Crystal & Symmetry & Case & Method & Result \\
\hline
D88 Zr$_5$Si$_3$ & - & substitutional Fe on the Si site (FeSi), 1 out of 12 & PET-OMat-S (machine-learned potential) & substitutional energy 2.63 eV \\
Li$_3$RuO$_4$ & P2/c & - & r2SCANh & theoretical largest gap near E$_F$ 2.440 eV; theoretical HOMO-LUMO energy gap ΔE$_{HL}$ 2.440 eV; highest spin moment of any atom 2.025 μ_B \\